{"compound": "Pt4Rh4Mo(100) slab", "space_group": "I4/mmm, No. 139", "system": "8.2-Å-thick slab", "method": "DFT (PBEsol)", "surface energy [J/m²]": 2.75}
{"compound": "Ga3NP2(010) slab", "space_group": "Imm2, No. 44", "system": "10.9-Å-thick slab", "method": "HSEsol", "remark": "doubtful: it includes the strain energy of another functional's geometry", "surface energy [J/m²]": 0.96}
{"compound": "Al3V5(100) slab", "space_group": "I4/mmm, No. 139", "system": "9.1-Å-thick slab", "method": "hybrid DFT (HSE06)", "remark": "doubtful: it includes the strain energy of another functional's geometry", "surface energy [J/m²]": 2.18}
{"compound": "AlGaBAs3(010) slab", "space_group": "Cm, No. 8", "system": "9.4-Å-thick slab", "method": "DFT (LDA)", "remark": "doubtful: it includes the strain energy of another functional's geometry", "surface energy [J/m²]": 0.83}
{"compound": "LiCaGaF6", "space_group": "P312", "system": "(11-20) surface, 10.2 Å film", "method": "PET-MAD-S 1.6+D3(BJ) (machine-learned potential)", "surface energy [J/m²]": 0.89}
{"compound": "ScFe4Si2", "space_group": "P42/mnm", "system": "(001) surface, 9.3 Å film", "method": "PET-OMat-S (machine-learned potential)", "surface energy [J/m²]": 2.39}
{"compound": "Cu5Mo(110) slab", "space_group": "P4/mmm, No. 123", "system": "7.2-Å-thick slab", "method": "HSE12s", "remark": "doubtful: it includes the strain energy of another functional's geometry", "surface energy [J/m²]": 1.59}
{"compound": "Ga2Ru2La2C(010) slab", "space_group": "C2/m, No. 12", "system": "10.6-Å-thick slab", "method": "DFT (PBEsol)", "surface energy [J/m²]": 1.70}
{"compound": "Au2Y(001) slab", "space_group": "I4/mmm, No. 139", "system": "4.5-Å-thick slab", "method": "DFT (PBEsol)", "surface energy [J/m²]": 1.29}
{"compound": "GaIn4P4As(100) slab", "space_group": "Imm2, No. 44", "system": "4.1-Å-thick slab", "method": "hybrid DFT (HSE06)", "surface energy [J/m²]": 0.52}
{"compound": "Sb4Te3", "space_group": "R-3m", "system": "(11-20) surface, 6.5 Å film", "method": "hybrid DFT (HSE06)", "remark": "doubtful: it includes the strain energy of another functional's geometry", "surface energy [J/m²]": 0.35}
{"compound": "Sn2ZnBeAs4(100) slab", "space_group": "I-4, No. 82", "system": "14.3-Å-thick slab", "method": "DFT (r2SCAN)", "surface energy [J/m²]": 0.87}
{"compound": "CdGePAs", "space_group": "Cc", "system": "(010) surface, 16.5 Å film", "method": "hybrid DFT (HSE06)", "surface energy [J/m²]": 0.62}
{"compound": "PdHf2Ge2(100) slab", "space_group": "P4/mbm, No. 127", "system": "6.5-Å-thick slab", "method": "HSE12", "remark": "doubtful: it includes the strain energy of another functional's geometry", "surface energy [J/m²]": 1.90}
{"compound": "In2Ni3(10-10) slab", "space_group": "P63/mmc, No. 194", "system": "9.0-Å-thick slab", "method": "hybrid DFT (HSE06)", "remark": "doubtful: it includes the strain energy of another functional's geometry", "surface energy [J/m²]": 1.33}
{"compound": "PdNa2H6(111) slab", "space_group": "Fm-3m, No. 225", "system": "8.3-Å-thick slab", "method": "DFT (PBEsol)", "surface energy [J/m²]": 0.19}
{"compound": "strontium monoxide (SrO)", "space_group": "P63/mmc, No. 194", "system": "(10-11) facet, 14.9-Å-thick slab", "method": "rMS-RPBEl", "remark": "doubtful: it includes the strain energy of another functional's geometry", "surface energy [J/m²]": 0.88}
{"compound": "Ir3MoTi4(100) slab", "space_group": "I4/mmm, No. 139", "system": "10.9-Å-thick slab", "method": "DFT (PBEsol)", "surface energy [J/m²]": 2.49}
{"compound": "Al4Cu3Co(110) slab", "space_group": "P4/mmm, No. 123", "system": "6.2-Å-thick slab", "method": "r²SCAN+rVV10", "surface energy [J/m²]": 1.57}
{"compound": "In5Y4Ba(110) slab", "space_group": "P4/mmm, No. 123", "system": "10.7-Å-thick slab", "method": "SOGGA", "remark": "doubtful: it includes the strain energy of another functional's geometry", "surface energy [J/m²]": 0.93}
{"compound": "defect wurtzite HC2N3(110) slab", "system": "11.6-Å-thick slab", "method": "r²SCAN+D3(BJ)-ATM", "surface energy [J/m²]": 0.45}
{"compound": "AlZn2BaGe(100) slab", "space_group": "I4mm, No. 107", "system": "8.9-Å-thick slab", "method": "DFT (PBEsol)", "surface energy [J/m²]": 0.88}
{"compound": "FeZr3(110) slab", "space_group": "P4/mmm, No. 123", "system": "9.0-Å-thick slab", "method": "hybrid DFT (HSE06)", "remark": "doubtful: it includes the strain energy of another functional's geometry", "surface energy [J/m²]": 1.55}
{"compound": "Cu2PrSi2(100) slab", "space_group": "I4/mmm, No. 139", "system": "4.0-Å-thick slab", "method": "MACE-MPA-0 (machine-learned potential)", "surface energy [J/m²]": 1.34}
{"compound": "Sr4SnP", "space_group": "P4/mmm", "system": "(101) surface, 4.4 Å film", "method": "r²SCAN+D3(BJ)-ATM+SOC", "remark": "doubtful: it includes the strain energy of another functional's geometry", "surface energy [J/m²]": 0.50}
{"compound": "NiPdPt3Fe5(110) slab", "space_group": "P4mm, No. 99", "system": "5.6-Å-thick slab", "method": "DFT (r2SCAN)", "surface energy [J/m²]": 2.20}
{"compound": "Ca2MgCu4", "space_group": "I4/mcm", "system": "(101) surface, 12.0 Å film", "method": "PET-OMAD-S (machine-learned potential)", "surface energy [J/m²]": 0.91}
{"compound": "LaRh2NiGa4", "space_group": "R-3m", "system": "(10-10) surface, 6.0 Å film", "method": "r²SCAN+rVV10", "remark": "doubtful: it includes the strain energy of another functional's geometry", "surface energy [J/m²]": 1.78}
{"compound": "K2TeBr4I2", "space_group": "C2/m", "system": "(001) surface, 12.9 Å film", "method": "DFT (PBEsol)", "surface energy [J/m²]": 0.06}
{"compound": "Ni6PdPt2(100) slab", "space_group": "P42/mnm, No. 136", "system": "7.7-Å-thick slab", "method": "optPBE-vdW", "remark": "doubtful: it includes the strain energy of another functional's geometry", "surface energy [J/m²]": 2.22}
{"compound": "Sc3Mn2PdGe3", "space_group": "Amm2", "system": "(010) surface, 22.5 Å film", "method": "DFT (PBEsol)", "remark": "not the ground state", "surface energy [J/m²]": 2.07}
{"compound": "V7Rh", "space_group": "I4/mmm", "system": "(100) surface, 4.2 Å film", "method": "SevenNet-0 (machine-learned potential)", "surface energy [J/m²]": 2.80}